DFT results

Within PBEsol, PdCo₃ in P6̄m2, #187 is found to have a DOS within ~0.2 eV of E_F of 0.994 states/eV per atom, a ⟨v_F⟩ of 3.006 10⁵ m/s, a spin polarisation of the electronic states near the Fermi level of -66.84 % and a largest single-site spin moment (m_max) of 1.727 μB.
Within r²SCAN, GaAl₂BP₄ in Imm2, #44 is found to have a volumetric mass density of 2.915 g/cm³, a nearest-neighbor distance averaged over all atoms of 2.148 Å, an a-axis lattice constant of 3.808 Å, a b-axis lattice constant of 12.43 Å, a c of 6.221 Å and a mean first-shell distance at the P site of 2.211 Å.
Within r²SCAN, PbSn₄Se₅ in C2/m, #12 is found to have a calculated electronic band gap of 0.0 eV.
niobium diselenide in Pa3̄, #205 was studied in r2SCAN+rVV10, where its heat of formation equals -0.5 eV per atom.
Within HSE06, Cu₃AsS₄ in Amm2, #38 (remark: doubtful: it includes the strain energy of another functional's geometry) is found to have an energy difference ΔE with respect to the I4̄2m ordered configuration of 147.1 meV per atom.
Within LDA, PtTl₂F₆ in P3̄m1, #164 is found to have a lowest optical phonon frequency at Γ (imaginary shown as negative) of 54.50 1/cm.
Within PET-OMat-S (machine-learned potential), PdAu₂Sn₄ in R3̄m, #166 is found to have a bulk elastic modulus of 75 GPa.
C6H21GaN3P in Cc was studied in r2SCAN+D3(BJ) (remark: doubtful), where its hole effective mass (harmonic mean over directions) equals 5.390 m_0.
willemite-II silicon nitride (+1.5% (001) biaxial strain, out-of-plane dimension fixed) was studied in r²SCAN, where its energy relative to the unstrained structure equals 7.486 meV per atom and its mean in-plane stress (negative in compression) equals 8.744 GPa.
xenon in P6₃/mmc, #194 (P = 1.5 GPa) was studied in BEEF-vdW, where its C33 equals 17.02 GPa, its C44 equals 3.05 GPa and its Hill-averaged Poisson ratio equals 0.332.
Within PET-MAD-S 1.6 (machine-learned potential), ZrAgSn in P-62m (remark: without LO-TO splitting) is found to have a highest phonon wavenumber at q = 0 (without LO–TO splitting) of 179 1/cm.
Ta₆GaSi in P6̄m2, #187 was studied in TM, where its V/N equals 17 A^3/atom.